Calculated properties

Calculations on Cr2AlB2 (Cmmm) with r2SCAN, for the best-conducting or the mean polarisation (remark: above a zero of ε1 at 0.66 eV that is too damped to count) yield a first plasmon energy E<sub>p</sub> (best-conducting or mean polarisation) of 23.75 eV.
Calculations on BaPtGa<sub>3</sub> (I4mm) with r2SCAN+rVV10, for the best-conducting or the mean polarisation yield a first plasmon energy E<sub>p</sub> (best-conducting or mean polarisation) of 12.01 eV.
Calculations on Hf<sub>3</sub>AlC<sub>2</sub> MAX phase with r2SCAN, for the best-conducting or the mean polarisation (remark: above a zero of ε1 at 1.65 eV that is too damped to count) yield a first plasmon energy E<sub>p</sub> (best-conducting or mean polarisation) of 17.87 eV.
Calculations on RbPt3B (P6/mmm) with r2SCAN, for the best-conducting or the mean polarisation yield a first plasmon energy E<sub>p</sub> (best-conducting or mean polarisation) of 10.16 eV.